Sc2BiTe (R-3m) by r2SCAN+rVV10 -> volume 26 Å³ per atom
monoclinic NbCsS3 (P21/m, #11) by r2SCAN+rVV10 -> volume 29 Å³ per atom